{"formula": "aminated monoclinic HfO2(001), with 3.8 bridging NH2 and 3.8 bridging OH per nm²", "case": "C atom (bonded to H and 2 C) of intact adsorbed hexafluoroacetylacetone (enol), coverage 0.95 per nm²", "xc": "r2SCAN on r2SCAN+rVV10 geometries", "remark": "the surface is metastable, as it has a lower form; at best metastable, as a reacted form is lower; a bond of the surface opens", "Bader charge of C (ground state) [e]": 0.16, "Bader charge of C (with the core hole, counting its charge) [e]": -1.18, "adsorbate's gain of Bader electrons with the core hole (which overstates the charge transfer)": 0.18}
{"formula": "(101) surface of α-cristobalite SiO₂ bearing 2.4 trimethylsiloxy and 2.4 OH groups per square nanometer", "case": "C atom (in C5H5F3O2; bonded to 3 F and C) of reacted trifluoroacetylacetone (enol) (turned into C6H8F3O2 (with CH3 from the slab, on Si)), surface coverage 0.61 nm⁻²", "xc": "r2SCAN on r2SCAN+rVV10 geometries", "remark": "one of several forms of this termination; other products may be lower", "Bader charge of C (ground state) [e]": 1.82, "Bader charge of C (with the core hole, counting its charge) [e]": 0.90, "adsorbate's gain of Bader electrons with the core hole (which overstates the charge transfer)": 0.21}
{"formula": "hydroxylated wurtzite ZnO(10-10) slab with surface densities of 3.0 terminal OH, 3.0 bridging OH and 3.0 H₂O per nm²", "case": "C atom (in C9H21O3Ti; bonded to H, O and 2 C; one of 3 alike) of the adsorbed product of the step O-H* + Ti(OiPr)4 → O-Ti(OiPr)3* + iPrOH, surface coverage 0.75 nm⁻²", "xc": "r2SCAN on r2SCAN+rVV10 geometries", "remark": "the product may have lower forms", "Bader charge of C (ground state) [e]": 0.54, "Bader charge of C (with the core hole, counting its charge) [e]": -0.54, "adsorbate's gain of Bader electrons with the core hole (which overstates the charge transfer)": 0.12, "range of the initial-state C 1s shifts over the like atoms (highest less lowest) [eV]": 0.29}
{"formula": "clean 4H-SiC (11-20)", "case": "surface C atom (bonded to 3 Si, and to C of the adsorbate; level with the adsorbate-free surface's top heavy atom) beside intact adsorbed aniline, surface coverage 0.93 nm⁻²", "xc": "r2SCAN on r2SCAN+rVV10 geometries", "Bader charge of C (ground state) [e]": -2.00, "Bader charge of C (with the core hole, counting its charge) [e]": -1.96}